Within ωB97M-V//ωB97X-D3(BJ), the gas-phase dissociation ZrEtCl2⁺ → ZrCl2⁺ + C2H5 (remark: not checked against measurements) is found to have a dissociation energy at 0 K of 3.42 eV.

Al_{Hf} in ferroelectric orthorhombic hafnia (charge 0, spin 1/2, about C1 symmetry, nucleus: Al with 6 O at 1.91 to 2.01 Å, part of the defect, 1.97 Å from the atom with the most spin) was studied in r²SCAN on HSE06 geometries (remark: a lower, rearranged state exists; the electron may be partly the host's own; the isotropic part lacks core polarization), where its isotropic ²⁷Al hyperfine coupling a equals -23.9 MHz and its axial ²⁷Al hyperfine coupling b (A∥ = a + 2b) equals 0.73 MHz.

Within transition-state theory on PBEsol with r²SCAN+rVV10's prefactor, a single Mo adatom on Cu(100) with Zn in a quarter of its top layer (remark: not checked against measurements; the added element's arrangement is assumed; the prefactor is assumed, and may be tenfold off) is found to have a rate per path of exchange with a surface atom (25 °C) of 450 s⁻¹, a rate per path of exchange with a surface atom (100 °C) of 41000 s⁻¹, a rate per path of exchange with a surface atom (250 °C) of 7.1e+06 s⁻¹ and a rate per path of exchange with a surface atom (400 °C) of 1.2e+08 s⁻¹.

Within HISS, interstitial O near the interface of amorphous SiO2 on amorphous InGaZnO4 (6.2 Å into the amorphous InGaZnO4 from interface 2, bonded to 1 In + 1 O + 1 Zn at charge +2, bonded to 2 Ga + 1 In + 1 Zn at charge -2) (remark: one site in one model; the defect moves or rebonds away from this site; not converged with the cell's size; an unsure charge correction; the same calculation in HSE06 missed its lab check) is found to have an effective correlation energy U (charge +1) of -0.45 eV.

Within LAK on r²SCAN geometries, a Zn atom (neighbours O at 1.97, 1.99, 2.02, 2.13 and 2.25 Å; nearest metal Zn at 2.94 Å; 4.89 Å from the defect) at interstitial H (charge 0; as H on metal; nearest metals Zn at 1.7 Å, Zn at 1.8 Å, Zn at 3.0 Å, Zn at 3.1 Å and Zn at 3.3 Å) in non-crystalline Ga-Zn oxide of metal composition Ga:Zn = 1:5 (remark: a learned potential made the glass; this form is never the stable one in HSE06) is found to have a net s spin on the atom (in its PAW sphere) of -0.001 electrons, a net p spin on the atom (in its PAW sphere) of -0.001 electrons and a net d spin on the atom (in its PAW sphere) of 0.011 electrons.

Within transition-state theory with Eckart tunneling on PW6B95-D3(BJ)//ωB97X-D3(BJ), the gas-phase insertion pathway from SiHCl3 + SiF2 to SiHF2SiCl3 (remark: the same calculation in ωB97M-V missed its lab check on rates; may be far slower at low pressure) is found to have a log10 of the rate constant in cm³ molecule⁻¹ s⁻¹ (100 °C, high-pressure limit) of -30.0, a log10 of the rate constant in cm³ molecule⁻¹ s⁻¹ (200 °C, high-pressure limit) of -26.7, a log10 of the rate constant in cm³ molecule⁻¹ s⁻¹ (300 °C, high-pressure limit) of -24.5 and a log10 of the rate constant in cm³ molecule⁻¹ s⁻¹ (400 °C, high-pressure limit) of -22.9.

layered hexagonal (held flat) Al0.67Sc0.33N with Zn on 4.17% of the cation sites and Ti on 4.17% of the cation sites (stress-free, one quasi-random Al28Sc16Ti2Zn2N48 cell) was studied in LDA (remark: not checked against measurements), where its lattice constant a equals 3.418 Å and its lattice constant c equals 4.249 Å.

Within PBE0-D3(BJ)//ωB97X-D3(BJ), the gas-phase dissociative ionization e⁻ + InHMeCl → InHMe⁺ + Cl + 2 e⁻ (remark: not checked against measurements) is found to have a thermochemical threshold energy at 0 K of 10.45 eV.

Within TASK, Mg on In's site near the interface of amorphous Al2O3 on amorphous In3GaZn2O8 (2.4 Å into the amorphous In3GaZn2O8 from interface 1) (remark: one site in one model; shallow levels aren't counted; includes a wider rearrangement of the stack) is found to have a stable charge with the Fermi level at the VBM of amorphous In3GaZn2O8 of 1 e and a stable charge with the Fermi level at the CBM of amorphous In3GaZn2O8 of -1 e.

Within PBEsol + defect scattering theory, Al_{V} in hexagonal vanadium disilicide [P6222] (remark: not checked against measurements; only the initial slope, as a whole at.% may add far less) is found to have a residual resistivity in the dilute limit (averaged over directions) of 56.8 μΩ cm per at.%.

a bilayer of MoSSe (Se-Mo-S from the bottom) on MoSSe (S-Mo-Se from the bottom) in AbA AcA stacking (sites lettered from the bottom, anions in capitals) was studied in optB86b-vdW (remark: not checked against measurements; sensitive to the choice of valence shells), where its energy relative to AbA BaB stacking equals 69.79 meV per unit cell and its interlayer spacing between the facing atomic planes equals 3.768 Å.

Within r2SCAN, the asymmetric 82° grain boundary (-1 3 -2)/(-1 0 1) in C54 TiSi2 (with a the shortest axis and c the longest) (remark: not checked against measurements; a lower structure may exist) is found to have a grain boundary energy of 1.03 J/m².